{"compound": "alpha-quartz SiO₂(0001) bearing 9.7 geminal silanol groups per square nanometer", "system": "C atom (in C4H12N, which has no bond to the surface; bonded to 2 H, N and C; one of 2 alike) of reacted HNEt2 (turned into C4H12N (with H from the slab, with no bond to the surface)), adsorption density 0.70 nm⁻²", "method": "PBEsol ΔSCF on r2SCAN+rVV10 geometries", "remark": "its lab check passed, but had no case like this; other products may be lower", "BE(C 1s) relative to E_vac of the surface prior to adsorption (single-line experimental calibration) [eV]": 292.41}